{"formula": "Ni2Al3", "sg": "P-3m1", "case": "Mo migration by the vacancy mechanism, on Ni's site, paired with a vacancy of Ni", "xc": "optB86b-vdW on r²SCAN geometries", "remark": "the same calculation in r2SCAN missed its lab check; an upper bound", "Q at fixed vacancy concentration [eV]": 1.51}
{"formula": "Mo3Si", "sg": "Pm-3n, #223", "case": "Os diffusion by exchange with a vacancy, substituting for Mo, as a complex with a vacant Mo site", "xc": "optB86b-vdW on r²SCAN geometries", "remark": "the same calculation in r2SCAN missed its lab check; an upper bound", "Q at fixed vacancy concentration [eV]": 2.39}
{"formula": "NbB2", "sg": "P6/mmm", "case": "Mn migration by the vacancy mechanism, on Nb's site, paired with a vacancy of Nb", "xc": "PBEsol on r²SCAN geometries", "remark": "the same calculation in r2SCAN missed its lab check; an upper bound", "Q at fixed vacancy concentration [eV]": 5.35}
{"formula": "Ru2Al3", "sg": "I4/mmm, #139", "case": "vanadium diffusion by exchange with a vacancy, substituting for Al, as a complex with a vacant Al site", "xc": "RPBE on r²SCAN geometries", "remark": "the same calculation in r2SCAN missed its lab check", "Q at fixed vacancy concentration [eV]": 0.82}
{"formula": "PtAl2", "sg": "Fm-3m", "case": "W migration by the vacancy mechanism, on Al's site, paired with a vacancy of Al", "xc": "RPBE on r²SCAN geometries", "remark": "the same calculation in r2SCAN missed its lab check", "Q at fixed vacancy concentration [eV]": 1.53}
{"formula": "Ti2CN", "sg": "I41/amd, #141", "case": "Ta diffusion by exchange with a vacancy, ordered alloy, substitutional on the Ti site, paired with a Ti vacancy", "xc": "PBEsol on r²SCAN geometries", "remark": "the same calculation in r2SCAN missed its lab check", "Q at fixed vacancy concentration [eV]": 4.74}
{"formula": "Pd2Si", "sg": "P-62m, #189", "case": "Sc diffusion by exchange with a vacancy, substituting for Pd, as a complex with a vacant Pd site", "xc": "RPBE on r²SCAN geometries", "remark": "the same calculation in r2SCAN missed its lab check", "Q at fixed vacancy concentration [eV]": 0.99}
{"formula": "Ti2N", "sg": "P42/mnm, #136", "case": "Fe diffusion by exchange with a vacancy, substituting for Ti, as a complex with a vacant Ti site", "xc": "optB86b-vdW on r²SCAN geometries", "remark": "the same calculation in r2SCAN missed its lab check", "Q at fixed vacancy concentration [eV]": 1.80}
{"formula": "MoP", "sg": "P-6m2, #187", "case": "Sn diffusion by exchange with a vacancy, substituting for Mo, as a complex with a vacant Mo site", "xc": "optB86b-vdW on r²SCAN geometries", "remark": "the same calculation in r2SCAN missed its lab check; a structure wasn't relaxed in its final electronic state; an upper bound", "Q at fixed vacancy concentration [eV]": 3.22}
{"formula": "OsAl", "sg": "Pm-3m, #221", "case": "Cd diffusion by exchange with a vacancy, substituting for Al, as a complex with a vacant Al site", "xc": "r2SCAN", "remark": "this method missed its lab check; an upper bound", "Q at fixed vacancy concentration [eV]": 3.37}
{"formula": "IrSi", "sg": "Pnma, #62", "case": "Y diffusion by exchange with a vacancy, substitutional on the Ir site, paired with an Ir vacancy, b < a < c setting", "xc": "PBEsol on r²SCAN geometries", "remark": "the same calculation in r2SCAN missed its lab check; the whole cell distorts, so it may depend on the cell's size; an upper bound", "Q at fixed vacancy concentration [eV]": 1.78}
{"formula": "ScAl", "sg": "Pm-3m, #221", "case": "Fe diffusion by exchange with a vacancy, substituting for Sc, as a complex with a vacant Sc site", "xc": "optB86b-vdW on r²SCAN geometries", "remark": "the same calculation in r2SCAN missed its lab check; may not be converged with the cell's size", "Q at fixed vacancy concentration [eV]": 1.24}